Simulation summary

crystal, case, theory, ionization energy [eV]
Bi5SbSeTe8, "freestanding sheet, -2% in-plane biaxial strain", MS2, 5.14